Simulation summary

VMo4 (R-3m), (0001) surface, 13.4 Å thick layer
functional: DFT-HSE06
remark: doubtful: it includes the strain energy of another functional's geometry
surface energy: 3.5 J/m²

Ti2FeIr (Fm-3m), (110) surface, 4.3 Å thick layer
functional: rMS-RPBEl
remark: doubtful: it includes the strain energy of another functional's geometry
surface energy: 2.3 J/m²

La2GaAl2Ge (P-6m2), (11-20) surface, 6.5 Å thick layer
functional: DFT-HSE06
remark: doubtful: it includes the strain energy of another functional's geometry
surface energy: 1.3 J/m²

YIrPtSi2 (P4/nmm), (100) surface, 10.2 Å film
functional: DFT-PBEsol
surface energy: 1.9 J/m²